First-principles data

rhombohedral MgSnO₂ (space group R3m, No. 160), using the MgZnO₂ cell parameters by PBE → average nearest-neighbor distance 1.976 Å, ⟨dNN⟩ (Sn site, 4-fold coordination) 2.180 Å
orthorhombic VSe (vanadium monoselenide) (space group Cmcm, No. 63), under +0.75% shear between [010] and [001] by PBEsol → average nearest-neighbor distance 2.551 Å, shortest V nearest-neighbour distance 2.547 Å, distance from V to its farthest first-shell neighbor 2.575 Å
hexagonal WN (tungsten mononitride) (space group P6₃mc, No. 186), (101̄0) biaxial strain, ε∥ = +2.4%, ε⊥ = 0 by PBEsol → average nearest-neighbor distance 2.046 Å, shortest N nearest-neighbour distance 2.046 Å, distance from N to its farthest first-shell neighbor 2.099 Å
YCd2Ge2 (space group P-3m1), on the lattice of YAl2Ge2 by PBE → average nearest-neighbor distance 2.686 Å, ⟨dNN⟩ (Cd site, 4-fold coordination) 2.675 Å